Computed values

β-Si3N4 in P63/m, interstitial Si, in its lowest form at each charge by r²SCAN (remark: the supercell may bias an open shell's anisotropy; not checked against measurements) → slope of defect formation energy vs. (001) biaxial tensile strain, charge state +1, Fermi level at VBM -207 meV/%, dE_f/dε (uniaxial stress ∥ [100], tensile ε > 0, q = +1, EF = E_VBM) -60 meV/%
Si-I, Zn interstitial defect (Znᵢ) by DD-RSH-CAM → dNN(Zn–Si) at q = +2 2.46 Å, dNN(Zn–Si) at q = +1 2.46 Å, dNN(Zn–Si) at q = 0 2.45 Å
monoclinic ScAl₇N₈ in Cm, monoclinic, Fe interstitial defect (Feᵢ), an ordered alloy, with the pure elements as reservoirs by HSE06 (remark: a lower state may be missing; a hybrid suits this metal reservoir poorly; not checked against measurements) → formation energy at the VBM for charge state -1 10.54 eV
gas-phase dissociative electron attachment e⁻ + HfCpH2 → HfH2⁻ + Cp by B2GP-PLYP-D3(BJ)//ωB97X-D3(BJ) (remark: not checked against measurements; spin-contaminated) → thermodynamic threshold (T = 0 K) 4.47 eV
CH₃CHI on acac-precovered Mo(110) (2.3 acac/nm²), 1.75 nm² cell, acac: acetylacetonate by rev-vdW-DF2 (remark: an adsorbed state may be short-lived) → nearest-neighbour C_ads–Mo_surf distance 2.23 Å, nearest-neighbour I_ads–Mo_surf distance 2.79 Å, max. C-H bond length (adsorbate) 1.11 Å, adsorbate C–C bond length 1.51 Å, internal C-I bond length of the adsorbate 2.30 Å
solid Ti(C6H8N)(NMe2)2Cl (C6H8N has SMILES Cc1ccc(C)[n-]1), molecular crystal, space group P21/c, 4 formula units per primitive cell by PBE0-D4//rev-vdW-DF2 (remark: the same calculation in rev-vdW-DF2 missed its lab check on differences between like compounds) → static sublimation energy without vibrational contributions 96.8 kJ/mol, ΔH_sub(298 K) estimated as ΔE_static − 2RT 91.9 kJ/mol, D4 dispersion contribution to the static sublimation energy 93.6 kJ/mol
the reaction CH2CCHCCH* → CHCCHCCH* + H* on Si-terminated PtSi(011) (axes b < a < c) by rev-vdW-DF2 → TS C···H distance (bond cleavage) 1.60 Å, imaginary frequency of the transition state (magnitude, rigid slab) 871 cm^-1, Bader charge on the adsorbate in the transition state (net) -1.71 e, ZPE correction to the forward barrier -0.19 eV
wurtzite AlN, Ge-for-Al substitution paired with a C-for-N substitution (Ge_Al–C_N), in its lowest form at each charge by r²SCAN (remark: not checked against measurements) → (0/-2) charge transition level above the VBM 4.78 eV, ∂(ε(0/-2) − E_VBM)/∂P 26 meV/GPa, ∂(E_CBM − ε(0/-2))/∂P 17 meV/GPa
a shorted capacitor of tetragonal (P4mm) KNbO3 (001) between Ag(001) electrodes, 17 cation planes thick, ending in NbO2, fcc Ag strained to fit the film, abrupt single-domain model, polarity named as it started by r2SCAN+rVV10 (remark: not checked against measurements; the film lost most of its polarization as it relaxed; sensitive to the k-mesh; carriers spilled into the film in r2SCAN+rVV10, so barriers and fields reflect a pinned band edge, not the interface; rough, as the potential in the film isn't linear) → electric displacement D at the film center 9.4 μC cm⁻²
borophosphosilicate glass with three B and two P to 14 Si (modelled as Si28B6P4O75), reaction P-O + H2 → P-H + H-O of one molecule with one P-O bond, at one 1.56 Å bond picked for a low transition state, with the attacked P bonded to 4 O, and the leaving O to 1 P and 1 Si at an angle of 152° to the bond by r2SCAN+rVV10 (remark: barely checked against measurements; the glass is a bond-switching model; other bonds change too; probably about 0.2 eV too low, to judge by coupled cluster on molecules; the highest of 3 saddles; the H passes by way of another atom; a higher saddle may lie on the way) → transition-state energy relative to the gas-phase molecule and pristine glass 1.64 eV, Ea (from the molecule's lowest state next to the bond) 1.35 eV
interstitial O in a non-crystalline In-Ga-Zn mixed oxide (In:Ga:Zn = 1:1:4 by moles of metal), at a site where it rests at charge 0 as a peroxide ion, with O bonded to Zn at 2.09 Å, Zn at 2.48 Å, In at 2.58 Å, and O bonded to Zn at 2.07 Å, In at 2.20 Å, In at 2.23 Å, Fermi level at the conduction band minimum, against ½O2 by DD-PBE0 (remark: a learned potential made the glass; not checked against measurements, and a related check on crystals missed; a single hole may be bound too weakly; one site in one model) → defect formation energy, q = -1 -0.02 eV
cubic Mo₃Si in Pm3̄n, cubic, Si interstitial (Siᵢ) by RPBE (remark: the same calculation in r2SCAN missed its lab check on diffusion in compounds; its lowest form is Si on Mo's site plus Mo interstitial; a lower path may exist; the path's top is no true saddle, so the barrier is a little low) → activation barrier for hopping 0.54 eV, Ea of diffusion including the defect formation energy, stoichiometric compound at 300 °C 6.42 eV, activated-state energy for the defect jump, measured from the unreconstructed structure 0.06 eV
aqueous cleavage of the Si-H bond of SiH-H on an edge of a ten-atom cage cut from silicon and capped with H, as on a (100) face (a cluster model of silicon) by HF, 3 further explicit waters, etchant at 1 mol/L, associative path by ωB97M-V/SMD//B3LYP-D4 (remark: this method missed its lab check; the change with temperature is unreliable) → Gibbs free energy of activation ΔG‡ at 80 °C for the greatest climb from the reactants or any previously reached minimum 89.3 kJ/mol, log10 of the pseudo-first-order Eyring rate constant per bond in s⁻¹ at 80 °C and 1 mol/L etchant -0.3
low-density non-crystalline InGaZnO₄ (mass density 5.24 g/cm³), Zn atom (bonded to 3 O; to 4 O without the defect; 3.34 Å from the defect) at an O vacancy holding one H (charge +1; as H on metal; the missing O was bonded to 1 In and 2 Zn; nearest metals In at 1.9 Å, Zn at 2.2 Å, Zn at 2.3 Å, Zn at 3.3 Å and In at 4.1 Å) by LAK on r2SCAN geometries (remark: such values missed their lab check; a learned potential made the glass; includes a lasting rearrangement of the glass) → C_Q (e²qQ/h) of ⁶⁷Zn 50.2 MHz
gaseous Si(SiCl3)(OMe)3 by PBE0-D3(BJ) → Si-Si distance (centre to ligand) 2.352 Å, d_Si-O (central atom-ligand bond) 1.620 Å, IAO atomic charge at the Si centre 1.48 e, central-atom Si charge from Bader charge analysis 3.00 e
diffusion of the Ir self-interstitial in bulk CsCl-type IrAl by RPBE (remark: not checked against measurements) → barrier to migration 0.57 eV
gaseous 4-MeC6H4NH2, name: 4-methylaniline by ωB97M-V without VV10//ωB97X-D3(BJ) → dipole moment 1.23 D, isotropic static electronic polarizability 14.1 Å3
intermediate complex in the ligand exchange HfI₄ + AlCl₃ → HfClI₃ + AlCl₂I in the gas phase, singlet, with both the old and the new bonds by ωB97M-V//ωB97X-D3(BJ) (remark: not checked against measurements) → relative enthalpy ΔH at 298 K (isolated reactants taken as zero) -91.1 kJ/mol
subsurface interstitial H under the Ir(111) surface, the most weakly bound atom of an adsorbed layer of 15.5 H atoms/nm² (9 per cell), with the others left on the surface, most stable site up to 2.15 Å deep by r2SCAN+rVV10 on rescaled rev-vdW-DF2 geometries (remark: the same calculation in rev-vdW-DF2 missed its lab check on pure metals) → ΔE relative to on-surface H 1.11 eV
gas-phase dissociative ionization e⁻ + SiMe3(OH) → SiMe2(OH) + CH3⁺ + 2 e⁻ by PBE0-D3(BJ)//ωB97X-D3(BJ) (remark: not checked against measurements) → thermodynamic threshold (T = 0 K) 13.81 eV
unsupported (011) nanosheet comprising 8 cationic layers of orthorhombic Pca21-HfO₂, polar axis c, with 3 HCl taken up on each face per 37 Å² cell by r2SCAN+rVV10 (remark: not checked against measurements; it may have no barrier to the lower form; only metastable) → mean bond length of Cl bound to 1 cation (at the polarization's positive face) 2.51 Å, mean Bader charge of Cl bound to 1 cation (at the polarization's positive face) -0.66 e, average bond length of 2-fold coordinated Cl at the positive polar surface 2.58 Å, mean Bader charge qB of μ_2-Cl at the surface on the positive side of the polarization -0.69 e, average bond length of 3-fold coordinated O at the positive polar surface 2.06 Å, mean Bader charge qB of μ_3-O at the surface on the positive side of the polarization -1.28 e
[Zr(OH)₄(H₂O)₂](aq) + CH₃O₃S⁻(aq) + H⁺(aq) ⇌ [Zr(CH₃O₃S)(OH)₃(H₂O)₂](aq) + H₂O, ligand, in any protonation state: methanesulfonate by PBE0-D3(BJ)/SMD//B3LYP-D4 with no outer waters and a literature proton hydration energy (remark: not checked against measurements, and ωB97M-V/SMD's mean absolute error on binding constants is 8.1 log units) → log_10 K (25 °C) 8.2
In-Ga-O in the amorphous phase (In:Ga at. ratio 2:1), In atom (neighbours O at 2.06, 2.10, 2.13, 2.19 and 2.33 Å; nearest metal Ga at 3.03 Å; 4.63 Å from the defect) at an O vacancy (charge +1; the missing O was bonded to 1 In and 2 Ga; nearest metals Ga at 2.0 Å, In at 2.1 Å, Ga at 2.6 Å, Ga at 2.9 Å and In at 3.6 Å) by HSE06 on r2SCAN geometries (remark: a learned potential made the glass; the structure isn't a minimum in HSE06; it may ionize in a larger cell; this form is never the stable one in HSE06) → s contribution to the local spin moment in the PAW sphere 0.006 electrons, np↑ − np↓ within the atomic PAW sphere 0.001 electrons, d-orbital spin population in the atom's PAW sphere 0.000 electrons
single molybdenum adatom on a suspended hexagonal SiO₂ bilayer without defects by rev-vdW-DF2 on r2SCAN+rVV10 geometries (remark: not checked against measurements) → Eb for penetration through the sheet, from the landing site 1.15 eV
In₂O₃ (Ia-3) doped with chlorine to 9.5×10²⁰ cm⁻³ (2.08% of the oxygen sites), periodic array of neutral dopants, at the undoped r2SCAN lattice, no spin-orbit coupling by r²SCAN (remark: the same calculation in HSE06 missed its lab check) → theoretical doping-induced change in the separation of the host-like conduction and valence band edges 0.017 eV
Si:HfO₂ (tetragonal P42/nmc, 12.5 cat.% Si, clustered on adjacent cation sites), stress-free, Hf28Si4O64 cell by r2SCAN+rVV10 (remark: not checked against measurements; the tetragonal cell is distorted, and is tetragonal only on average) → shortest pseudocubic lattice parameter 5.006 Å, intermediate pseudo-cubic cell parameter 5.040 Å, pseudocubic long-axis length 5.155 Å
added Cu atom in a-GeSe₂, charge +1, Fermi level at mid-gap, mean over cells' lowest sites by HSE06 on r2SCAN geometries (remark: not checked against measurements; a learned potential made the glass; the guest binds to a flaw of the glass in some cells; the glass settled further in some cells) → dissolution energy with respect to a free Cu atom -3.18 eV
gaseous Ir(CO)(N2), name: carbonyl(dinitrogen)iridium by ωB97X-D3(BJ) → Ir partial atomic charge (Hirshfeld) -0.07 e, carbonyl ligand Hirshfeld charge q(CO) -0.03 e, Hirshfeld charge on the dinitrogen ligand 0.10 e, Hirshfeld spin population on the Ir atom 1.02, integrated spin density on the CO ligand (Hirshfeld partitioning) -0.02, Hirshfeld spin population on the dinitrogen ligand 0.00
reaction Ru(EtCp)(dmpd)* + O* → Ru(cyclo[C(CHCH3)CHCHCHCH])(dmpd)* + OH* on Ru(0001), dmpd: 2,4-dimethylpentadienyl by optB88-vdW//rev-vdW-DF2 (remark: this method puts whole depositions too far uphill; an adsorbed state has a lower form, perhaps behind a barrier) → reaction energy with each species adsorbed separately -1.78 eV
the first intermediate in the aqueous cleavage of the Si-N bond of Si(OH)F2-NHSiH3 (a cluster model of silicon nitride) by F⁻, 3 further explicit waters, etchant at 1 mol/L, associative path; at this point: adduct by B3LYP-D4/C-PCM → internuclear distance of the scissile Si–N bond to the leaving group 1.754 Å
unsupported (011) nanosheet comprising 8 cationic layers of orthorhombic Pca21-ZrO₂, polar axis c, with 2 × (O replaced by 2 F) on each face per 38 Å² cell by r2SCAN+rVV10 (remark: not checked against measurements; it may have no barrier to the lower form; only metastable) → average bond length of 3-fold coordinated O at the positive polar surface 2.09 Å, mean Bader charge qB of μ_3-O at the surface on the positive side of the polarization -1.30 e
cubic LiIrAl₂ in Fm3̄m, cubic by r²SCAN (remark: not checked against measurements) → squared Drude plasma energy 52.6 eV²